Calculated properties

crystal	space group	case	theory	remark	result
near-interface Ge vacancy in SiO2/Si0.75Ge0.25(110) (Si0.75Ge0.25 pseudomorphic to Si)	-	d = 2.8 Å from interface 1 into Si0.75Ge0.25, NN: 4 Si	HSE	one site in one model; the defect moves or rebonds away from this site; its rebonding leaves an atom further out short of a bond; not converged with the cell's size; this method missed its lab check	thermodynamic charge transition level ε(-1/-3) referenced to the Si0.75Ge0.25 valence band maximum 0.73 eV; E_CBM(Si0.75Ge0.25) − ε(-1/-3) 0.16 eV; thermodynamic charge-state transition energy (-1/-3) measured from the valence band top of amorphous SiO2 4.55 eV; (-1/-3) charge transition level below the CBM of amorphous SiO2 2.92 eV
diamond cubic Si	-	Te–In complex (Te_Si–In_Si), charge 0, spin 1/2, about C3v symmetry, nucleus: Si with 4 Si at 2.36 Å, 4.48 Å from the atom with the most spin, mean of 3 alike	DD-PBE0 on HSE06 geometries	the cell is far too small for this state	atomic spin population (Voronoi partitioning) 0.003 electrons
Al	Fm-3m	Mo randomly substituted for Al, 5.8 defects per 100 lattice sites, static lattice, directionally averaged	LDA + Kubo-Greenwood on PBEsol geometries	-	residual resistivity ρ0 45.1 μΩ·cm; concentration-normalised residual resistivity of the defects 7.8 μΩ cm per % of sites
β-Si3N4(0001) surface terminated with 6.0 NH2 and 6.0 NH per nm²	-	band of the C-C stretch of CH2 bonded to C and Si (mixed with the rock of CH3 bonded to C; C-C stretch of CH3 bonded to C; the lower in wavenumber of 2 such; one mode per cell) at the reacting site after the step N-H* + Si(nPr)Cl3 → N-Si(nPr)Cl2* + HCl, cell covering 1.5 square nanometres	GGA-PBEsol	such values missed their lab check in r2SCAN+rVV10; the product may have lower forms	harm. freq. 889 cm⁻¹
rutile-type TiO2 with 1 La and 1 V substituted on the Ti sublattice per 16-formula-unit cell	-	lowest-energy configuration found, zero stress, space group P1	r2SCAN+rVV10	not checked against measurements; the rutile cell is partly reconstructed; the rutile cell can't hold a distortion that may lower it	effective coordination number (ECN) of vanadium 4.4; maximum V displacement from the ideal position 0.28 Å; average bond length dav of La 2.310 Å; shortest La bond length 2.251 Å; effective coordination number (ECN) of lanthanum 6; maximum La displacement from the ideal position 0.36 Å
gas-phase reaction Ta(CH3)Cl4 + HCl → TaCl5 + CH4	-	-	ωB97X-D3(BJ)	-	entropy of reaction at 298 K and 1 bar -21.5 J/(mol K); change in zero-point energy on reaction 9.6 kJ/mol
AlI adsorbed on Al/Cu-terminated η2-CuAl(001) (axes b < c < a)	-	-	rev-vdW-DF2	this method missed its lab check	adsorption energy E_ads (negative = bound) -2.11 eV; formation energy, ΔE_form, using solid Al, HI gas and H2 gas as references -1.61 eV
aqueous cleavage of the Zn-O bond of Zn(OH)(H2O)2-OZn(OH)(H2O)2 (a cluster model of an oxide of In, Ga, Zn or Sn, such as IGZO or ITO) by two HF	-	via initial addition of the incoming ligand to the metal, 1 M etchant as a preformed complex, 3 added explicit waters	LC-ωPBE-D3(BJ)/SMD//B3LYP-D4	this method missed its lab check; the change with temperature is unreliable; the metal has fewer neighbors than in many solids, so may react far more easily than its film; the metal may hold too few waters; ωB97M-V's barriers on metals are below measured ones; forms with a further bridge, which can be much lower, were left out	log10 of the Eyring rate constant per bond (s⁻¹) at 80 °C and 1 M preassociated etchant 6.5
clean InP(110) slab	-	etch step *InCl + Cl2(g) → *InCl-Cl + Cl (on 1 P), where Cl is shared with In (Cl2 splitting its Cl-Cl bond; once the site has reacted with 1 Cl2), simulation cell with a 1.47 nm² cross-section parallel to the surface	HSE06-D3(BJ)//r2SCAN+rVV10	not checked against measurements; a barrierless path may exist; a higher saddle may lie on the way; a lower path may exist; the saddle covers only a later part of the step	activation barrier relative to the initial state 0.70 eV; TS energy relative to separated reactants -2.30 eV
adsorbed Al(CH3)F2 on the Al-terminated ZrAl3(110) slab in the D0₂₃ structure	-	-	RPBE//rev-vdW-DF2	the same calculation in rev-vdW-DF2 missed its lab check	adsorption energy E_ads (negative = bound) -1.36 eV; formation energy (reference phases: Al(s), CH4(g), HF(g), H2(g)) -3.24 eV
gaseous AlMe(iPr)	-	name: isopropyl(methyl)aluminium	binary-encounter-Bethe (BEB) theory on G0W0 levels//ωB97X-D3(BJ)	not checked against measurements	total cross section for ionization by electron impact at 8 eV 0.181 Å²; total cross section for ionization by electron impact at 10 eV 0.709 Å²; total cross section for ionization by electron impact at 12 eV 1.41 Å²; total cross section for ionization by electron impact at 15 eV 3.35 Å²; total cross section for ionization by electron impact at 20 eV 7.24 Å²; total cross section for ionization by electron impact at 30 eV 12.4 Å²
SiF3-H + H3O⁺(aq) (acid hydrolysis, Si–H cleavage)	-	1 M etchant, 3 more waters treated explicitly, associative channel	LC-ωPBE-D3(BJ)/SMD//B3LYP-D4	this method missed its lab check; the change with temperature is unreliable; probably too high, as the hydronium must stay beside the bond	common logarithm of the transition-state theory (TST) rate per bond per second in 1 molar etchant at 80 °C -4.5; common logarithm of the transition-state theory (TST) rate per bond per second in 1 molar etchant at 160 °C -3.1